{"compound": "NaSnSi2As3", "space_group": "#173", "method": "DFT (r2SCAN)", "ρ [g/cm³]": 4.35, "E_compound − E_competing phases [meV atom⁻¹]": 173, "cohesion energy [eV atom⁻¹]": 3.28}
{"compound": "Ga2Se5", "space_group": "#18", "method": "r²SCAN+rVV10", "ρ [g/cm³]": 4.97, "E_compound − E_competing phases [meV atom⁻¹]": 19, "cohesion energy [eV atom⁻¹]": 3.27}
{"compound": "CaYPS", "space_group": "#160", "method": "r²SCAN+rVV10", "ρ [g/cm³]": 3.45, "cohesion energy [eV atom⁻¹]": 5.39}
{"compound": "TaCoCuAl", "space_group": "#216", "method": "DFT (r2SCAN)", "ρ [g/cm³]": 10.32, "E_compound − E_competing phases [meV atom⁻¹]": 120, "cohesion energy [eV atom⁻¹]": 5.30, "density of states at the Fermi level [per eV per atom]": 0.05}
{"compound": "PbSe4", "space_group": "#19", "method": "r²SCAN+rVV10", "ρ [g/cm³]": 6.04, "E_compound − E_competing phases [meV atom⁻¹]": 40, "cohesion energy [eV atom⁻¹]": 3.01}
{"compound": "barium tetraborate", "space_group": "#31", "method": "DFT (r2SCAN)", "ρ [g/cm³]": 4.56, "E_compound − E_competing phases [meV atom⁻¹]": -12, "cohesion energy [eV atom⁻¹]": 6.70, "experimental value": "BaB4O7 (monoclinic, P21/c): density = 3.57 g/cm³ (single crystal)"}
{"compound": "Sm2BiTe", "space_group": "#166", "method": "DFT (r2SCAN)", "ρ [g/cm³]": 8.26, "E_compound − E_competing phases [meV atom⁻¹]": 4, "density of states at the Fermi level [per eV per atom]": 0.40}
{"compound": "YPd3Se4", "space_group": "#223", "method": "DFT (r2SCAN)", "ρ [g/cm³]": 7.04, "E_compound − E_competing phases [meV atom⁻¹]": 41, "cohesion energy [eV atom⁻¹]": 4.21, "density of states at the Fermi level [per eV per atom]": 0.39}
{"compound": "TlLaHg6Ti8O24", "space_group": "#200", "method": "r²SCAN+rVV10", "ρ [g/cm³]": 8.38, "cohesion energy [eV atom⁻¹]": 5.38}
{"compound": "Li3ScTiV3Co5Ge5", "space_group": "#1", "method": "r²SCAN+rVV10", "ρ [g/cm³]": 6.75, "cohesion energy [eV atom⁻¹]": 4.53}
{"compound": "Hf4O5N2", "space_group": "#108", "method": "DFT (r2SCAN)", "ρ [g/cm³]": 10.41, "E_compound − E_competing phases [meV atom⁻¹]": 112, "cohesion energy [eV atom⁻¹]": 7.57}
{"compound": "Be2Hf7O16", "space_group": "Fm-3m", "method": "DFT (r2SCAN)", "ρ [g/cm³]": 8.92, "E_compound − E_competing phases [meV atom⁻¹]": 491, "cohesion energy [eV atom⁻¹]": 7.08}
{"compound": "Hf2CTe", "space_group": "#194", "method": "DFT (r2SCAN)", "ρ [g/cm³]": 11.74, "E_compound − E_competing phases [meV atom⁻¹]": 23, "cohesion energy [eV atom⁻¹]": 6.59, "density of states at the Fermi level [per eV per atom]": 0.18}
{"compound": "Y2Au2Sn", "space_group": "#136", "method": "DFT (r2SCAN)", "ρ [g/cm³]": 9.83, "cohesion energy [eV atom⁻¹]": 4.57, "density of states at the Fermi level [per eV per atom]": 0.34}
{"compound": "PSe2", "space_group": "#164", "method": "optB86b-vdW", "ρ [g/cm³]": 4.88, "density of states at the Fermi level [per eV per atom]": 0.42}
{"compound": "Si3P3H", "space_group": "#62", "method": "DFT (r2SCAN)", "ρ [g/cm³]": 2.00, "E_compound − E_competing phases [meV atom⁻¹]": 35, "cohesion energy [eV atom⁻¹]": 3.91}
{"compound": "Na2NiBeGa4As3", "space_group": "R3m", "method": "DFT (r2SCAN)", "ρ [g/cm³]": 4.89, "E_compound − E_competing phases [meV atom⁻¹]": 33, "cohesion energy [eV atom⁻¹]": 3.21, "density of states at the Fermi level [per eV per atom]": 0.08}
{"compound": "YBiZrO4Se", "space_group": "#160", "method": "r²SCAN+rVV10", "ρ [g/cm³]": 7.24, "E_compound − E_competing phases [meV atom⁻¹]": 160, "cohesion energy [eV atom⁻¹]": 6.11}
{"compound": "Ca2CuOsO6", "space_group": "#2", "method": "r²SCAN+U", "ρ [g/cm³]": 6.18, "density of states at the Fermi level [per eV per atom]": 0.343}
{"compound": "CuMg9O10", "space_group": "#12", "method": "r²SCAN+U", "ρ [g/cm³]": 3.94, "E_compound − E_competing phases [meV atom⁻¹]": 21}
{"compound": "Y3Zn2N4", "space_group": "#166", "method": "DFT (r2SCAN)", "ρ [g/cm³]": 6.27, "E_compound − E_competing phases [meV atom⁻¹]": 130, "cohesion energy [eV atom⁻¹]": 5.03, "density of states at the Fermi level [per eV per atom]": 0.13}
{"compound": "Ca2RuC18H18Br6", "space_group": "#147", "method": "r²SCAN+rVV10", "ρ [g/cm³]": 2.79, "E_compound − E_competing phases [meV atom⁻¹]": 68, "cohesion energy [eV atom⁻¹]": 4.85}
{"compound": "calcium disilicide", "space_group": "#194", "method": "HSE06+D3", "ρ [g/cm³]": 2.49, "E_compound − E_competing phases [meV atom⁻¹]": 65, "experimental value": "CaSi2 (R-3m): density = 2.5 g/cm³ (298 K)"}
{"compound": "PtIr2O6", "space_group": "#136", "method": "DFT-PBEsol", "ρ [g/cm³]": 11.74, "density of states at the Fermi level [per eV per atom]": 0.61}
{"compound": "Ta8MoGa2Sn", "space_group": "Cccm", "method": "DFT (r2SCAN)", "ρ [g/cm³]": 14.32, "E_compound − E_competing phases [meV atom⁻¹]": 113, "cohesion energy [eV atom⁻¹]": 6.63, "density of states at the Fermi level [per eV per atom]": 1.22}
{"compound": "BONH2", "space_group": "P1", "method": "DFT (r2SCAN)", "ρ [g/cm³]": 1.79, "E_compound − E_competing phases [meV atom⁻¹]": 33, "cohesion energy [eV atom⁻¹]": 4.91}
{"compound": "Co5Ge3", "space_group": "#189", "system": "no spin", "method": "DFT (r2SCAN)", "ρ [g/cm³]": 8.91, "cohesion energy [eV atom⁻¹]": 4.31, "density of states at the Fermi level [per eV per atom]": 0.883}
{"compound": "NaAgIn2O4", "space_group": "P63/mmc", "method": "DFT (r2SCAN)", "ρ [g/cm³]": 6.51, "E_compound − E_competing phases [meV atom⁻¹]": 0, "cohesion energy [eV atom⁻¹]": 4.07}
{"compound": "CoNi3Be5", "space_group": "#162", "method": "DFT (r2SCAN)", "ρ [g/cm³]": 6.04, "E_compound − E_competing phases [meV atom⁻¹]": 22, "cohesion energy [eV atom⁻¹]": 4.56, "density of states at the Fermi level [per eV per atom]": 0.34}
{"compound": "Tl2GaTi(AsO4)3", "space_group": "#198", "method": "DFT (r2SCAN)", "ρ [g/cm³]": 5.94, "E_compound − E_competing phases [meV atom⁻¹]": 12, "cohesion energy [eV atom⁻¹]": 4.54}
{"compound": "AlPTe4", "space_group": "P-42c", "method": "r²SCAN+rVV10", "ρ [g/cm³]": 4.52, "E_compound − E_competing phases [meV atom⁻¹]": 111, "cohesion energy [eV atom⁻¹]": 3.00}
{"compound": "Zn3BeB6O13", "space_group": "#160", "method": "DFT-PBEsol", "ρ [g/cm³]": 4.03, "E_compound − E_competing phases [meV atom⁻¹]": 16}